Calculated properties

LiIrAs2O6 [R3] by DFT (r2SCAN) → ΔE_f -1.2 eV/atom
rhombohedral NiSr2Ge [R3m] by DFT (PBEsol) → ΔE_f -0.4 eV/atom
trigonal Ta2Hf2CN3 [P3m1] by hybrid DFT (HSE06) → calculated electronic band gap 0.0 eV
orthorhombic AlBP2 [Pmn21], +2.4% uniaxial strain along [001], other dimensions held by DFT (LDA) → E(ε) − E(0) 6.118 meV per atom, tension-positive uniaxial stress 5.311 GPa